Simulation summary

Q: What does RPBE-D3//r2SCAN+rVV10 give for Cl₂/Si(100)-p(2×2), clean surface with buckled dimers (coverage 0.85 per nm², reacted: split into 2 × Cl (on Si), 1 Cl-Cl bond opened) (remark: the same calculation in r2SCAN+rVV10 missed its lab check)?
A: The adsorption energy of the reacted state relative to the gas-phase molecule (negative if exothermic) is -5.11 eV.

Q: What does rev-vdW-DF2//r2SCAN+rVV10 give for Zr(NEt2)4 adsorbed on α-cristobalite SiO2(101) with 4.9 single silanols per nm² (coverage 0.61 per nm², reacted: ZrC16H42N4 (with H2 from the surface, on O)) (remark: the same calculation in r2SCAN+rVV10 missed its lab check; other products may be lower)?
A: The adsorption energy of the reacted state relative to the gas-phase molecule (negative if exothermic) is -2.28 eV.